{"compound": "Sr2MgIrO6", "space_group": "Fm-3m, No. 225", "method": "r2SCAN", "enthalpy of formation [eV per atom]": -2.32}
{"compound": "CoAlF6", "space_group": "Fm-3m, No. 225", "system": "spin-unpolarized", "method": "PBE", "shear modulus μ [GPa]": 68, "Young's modulus [GPa]": 171}
{"compound": "La3BiO4Cl4", "space_group": "Amm2, No. 38", "method": "r2SCAN+rVV10", "shear modulus μ [GPa]": 39, "Young's modulus [GPa]": 100}
{"compound": "La9Ni2As8", "space_group": "R-3m", "method": "r2SCAN", "cell volume per atom [Å³ per atom]": 28.0}
{"compound": "Tl2Hg3S4", "space_group": "C2/c, No. 15", "method": "HSE06+D3", "enthalpy of formation [eV per atom]": -0.29}
{"compound": "Rb2TlNbSe4", "space_group": "I-42m", "method": "r2SCAN+rVV10", "computed band gap E_g [eV]": 2.00}
{"compound": "NiGeTe", "space_group": "P21/c, No. 14", "system": "spin-unpolarized", "method": "r2SCAN", "D_calc [g/cm^3]": 7.52, "cohesive energy [eV per atom]": 3.77, "DOS at the Fermi level [per eV per atom]": 0.231}
{"compound": "NaMnSiO4", "space_group": "Pnma, No. 62", "method": "r2SCAN+U+rVV10", "cell volume per atom [Å³ per atom]": 10.5}
{"compound": "CdCoTc2O6", "space_group": "R3", "method": "a learned potential, harmonic, on a structure that the potential relaxed and DFT didn't", "lowest Γ-point optical phonon frequency from a machine-learned potential (negative if imaginary) [1/cm]": 92, "MLIP highest zone-center phonon frequency without the non-analytical correction [1/cm]": 732, "lowest vibrational wavenumber among modes that double the unit cell (machine-learned force field, negative when imaginary) [1/cm]": 70, "wavenumber of the largest imaginary mode from a machine-learned force field (written as negative, 0 if absent) [1/cm]": 0, "phonon ω_max (MLIP) [1/cm]": 732, "⟨ω_ph⟩ (ML potential) [1/cm]": 347}
{"compound": "Tl2CaTa2O7", "space_group": "C2/m", "method": "r2SCAN+rVV10", "magnetic moment [μB per atom]": 0.00}
{"compound": "Li2CuO2(O2)", "space_group": "P2/m", "method": "PBE", "D_calc [g/cm^3]": 3.45, "decomposition energy (negative if stable) [meV per atom]": 50, "cohesive energy [eV per atom]": 3.75, "DOS at the Fermi level [per eV per atom]": 0.26}
{"compound": "Rb2ScF5", "space_group": "P4/mmm, No. 123", "method": "r2SCAN+rVV10", "enthalpy of formation [eV per atom]": -3.68}